Calculated properties

Q: What does transition-state theory on optB88-vdW//r²SCAN+rVV10 give for the reaction MoCl5 → MoCl4* + Cl* at a full inhibitor layer of trimethoxy(propyl)silane (bound by Si(nPr)(OMe)3 → SiC5H13O2* + CH2O* + ½ H2; 2.0 per nm²), less one molecule per cell, on bare (110) face of tungsten (supercell area 1.48 nm², p<sub>gas</sub> = 10 Pa) (remark: not checked against measurements; from a constrained structure, not a true saddle; its electronic state is in doubt; other bonds change too; the reference layer relaxed to a lower form; with estimated vibrations)?
A: The Arrhenius activation energy of the reaction from the adsorbed state (400 °C) is 0.63 eV, the log10 of the rate constant of the reaction from the adsorbed state in s⁻¹ (400 °C) is 8.5 and the log10 of the forward rate per site in s⁻¹, ignoring the reverse reaction (400 °C) is 4.1.

Q: What does transition-state theory on optB88-vdW//r²SCAN+rVV10 give for the reaction O-H* + SiMe3(NHSiMe3) → O-SiMe3* + SiMe3(NH2) (SiMe3(NHSiMe3) = hexamethyldisilazane) on a-SiO<sub>2</sub> (4.1 OH/nm²) (supercell area 1.45 nm², p<sub>gas</sub> = 10 Pa) (remark: r2SCAN+rVV10 missed its lab check on sticking probabilities; one patch of a glass that a learned potential made; the reference surface relaxed to a lower form; the slab has a lower form)?
A: The Arrhenius activation energy of the reaction from the adsorbed state (250 °C) is 0.58 eV, the log10 of the rate constant of the reaction from the adsorbed state in s⁻¹ (250 °C) is 5.8, the log10 of the reverse rate constant in s⁻¹ (250 °C) is 3.6 and the log10 of the reaction probability per collision (250 °C) is -0.6.